1. ordered Hf0.5Zr0.5O2 [Pc], La_Zr-Ti_Hf, polar orthorhombic phase, Hf and Zr in alternate (001) planes, charge 0, spin 1/2, about C1 symmetry, nucleus: Zr with 7 O at 2.03 to 2.29 Å, 2.17 Å from the atom with the most spin: DD-PBE0 on HSE06 geometries (remark: a lower, rearranged state exists) quadrupole coupling eQVzz/h of ⁹¹Zr 34.9 MHz, net spin on the atom (in its Voronoi cell) -0.015 electrons
2. monoclinic O2Zr [P2_1/c], Cl_O-F_O, charge -1, spin 1/2, on the O site with 3 Zr at a mean 2.09 Å and the O site with 3 Zr at a mean 2.09 Å, about C1 symmetry, nucleus: Zr with 7 O at 2.06 to 2.26 Å, 3.19 Å from the atom with the most spin: r2SCAN on HSE06 geometries (remark: not checked against measurements; this charge is never the stable one) quadrupole coupling eQVzz/h of ⁹¹Zr -11.5 MHz